Calculated properties

(001) orthorhombic MoPt2 surface [#71], 16.7 Å film by DFT (PBE) => work function 5.4 eV
RuNiAl2, (110)-oriented film, about 10 Å thick, with Si for the outermost Al by DFT (r2SCAN) => work function 4.9 eV